First-principles data

compound & case & theory & remark & net Ir GPC at 300 °C [atoms/nm²] & net Ir GPC at 400 °C [atoms/nm²] \\
\hline
Ir(acac)3/HI thermal ALD of Ir on the Ir(111) substrate with an extra H2 step ending each cycle & doses: 10 Pa for 2 s then 100 Pa for 10 s then 100 Pa for 10 s, with 5 s purges, acac: acetylacetonate & a mean-field microkinetic model on r²SCAN+rVV10//rev-vdW-DF2 (worse than guessing on published processes) & this model missed its lab check; the model has no sink for the precursor's carbon, so any that stays limits growth; self-limited growth & 0.68 & 0.67 \\